tetragonal In$_2$Te$_2$S [I4$_1$md] was studied in r²SCAN with spin–orbit coupling, where its n$_i$ at 900 K equals 1.6e+16 cm^-3.